scandium aluminum nitride Sc₂AlN₃ (space group Pmmm, orthorhombic) / DFT (r2SCAN) / bulk modulus B_0: 224 GPa
Mg-Ir-Cu-Ga compound MgIrCuGa (space group F4̄3m, cubic) / SG4 / formation energy: -0.28 eV/atom
Ru₂CO (space group I4₁/amd, tetragonal) / HISS (remark: doubtful: it relaxed to a cell whose proportions differ from the given one's by over 8%; without LO-TO splitting) / highest optical phonon frequency at Γ: 721 cm^-1
Na2MoOBr5 (space group I4mm) / DD-PBE0 (remark: not the ground state) / net spin moment: 0.11 μB/atom